1. acac(ads) + CH₃CH₂OH(ads) → Hacac(ads) + CH₃CH₂O(ads) on Ru(0001), Hacac: acetylacetone (enol), acac: acetylacetonate: r2SCAN+rVV10//rev-vdW-DF2 (remark: not checked against measurements) reaction energy at infinite separation of the adsorbed species -0.16 eV
2. Ta(HN(CH3)2)(N(CH3)2)3(NH) adsorbed on N-terminated ε-TaN(10-11): rev-vdW-DF2 (remark: this method missed its lab check) reaction energy to form it from solid tantalum and gaseous CH₄, NH₃ and H₂ 2.22 eV
3. clean (100) surface of TiN, surface Ti atom (bonded to 5 N, and to C of the adsorbate; 0.1 Å below the adsorbate-free surface's top heavy atom) beside intact adsorbed AlMe2Cl, coverage 0.86 per nm²: r2SCAN ΔSCF on r2SCAN+rVV10 geometries (remark: its lab check passed, but had no case like this; its calibration, in a metal, may not carry over) EB(Ti 2p3/2) (EF = 0, calibrated to one experimental line) 454.78 eV
4. methylated amorphous SiO₂ as a model for SiOCH, with 2.8 Si–CH₃ nm⁻² and 1.4 OH nm⁻², reaction Ru(tmm)(CO)3 → Ru(tmm)(CO)2* + CO (Ru(tmm)(CO)3 = tricarbonyl(trimethylenemethane)ruthenium) at a full inhibitor layer of HCOOH (bound by HCOOH + OH* → CHO2* + H2O; 1.4 per nm²), 1.45 nm² cell, gas at 10 Pa: transition-state theory on r2SCAN+rVV10 (remark: not checked against measurements; an unconfirmed saddle; one patch of a glass that a learned potential made; the slab may have a lower form; with estimated vibrations) log10 of the net rate per site in s⁻¹ at 150 °C, ignoring competing reactions -16.3, log10 of the net rate per site in s⁻¹ at 250 °C, ignoring competing reactions -13.3, log10 of the net rate per site in s⁻¹ at 350 °C, ignoring competing reactions -11.3